DFT results

According to r²SCAN, tetragonal Nb2MnAl5 (space group P4/nmm) has a shear modulus G of 97 GPa and an elastic modulus of 233 GPa.

According to r²SCAN, hexagonal NiAl2 (space group P-62m) has a shear modulus G of 59 GPa and an elastic modulus of 155 GPa.

At the r2SCAN+rVV10 level, orthorhombic Y2Rh2IrAuHg2 (space group Pmmm) shows a shear modulus G of 51 GPa.

At the r²SCAN level, tetragonal ScNi2Ge2 (space group I4/mmm) shows a shear modulus G of 45 GPa and an elastic modulus of 120 GPa.